We ran DFT-r2SCAN on Ag_i near the a-HfO₂/a-InGaZn₄O₇ interface (located 3.7 Å inside the amorphous InGaZn₄O₇ layer from interface 2, coordinated by 4 O at charge +5 and by 3 O + 3 Zn at charge +1) (remark: one site in one model; the glass itself may hold the carrier; includes a wider rearrangement of the stack; involves a charge at which the stack's own anions bond to each other; the defect moves or rebonds away from this site; its depth differs with its charge) and found that its transition level above valence band of amorphous InGaZn4O7 (+3/+1) is 0.17 eV.